First-principles data

According to CCSD(T)//ωB97X-D3(BJ), the gas-phase dissociation GaMe(iBu) → GaMe + iBu (remark: not checked against measurements) has a bond dissociation energy at 0 K of 1.28 eV. According to r2SCAN-D4//ωB97X-D3(BJ), the gas-phase dissociation GeMe3(tBu) → GeMe2(tBu) + CH3 (remark: not checked against measurements) has a bond dissociation energy at 0 K of 3.15 eV.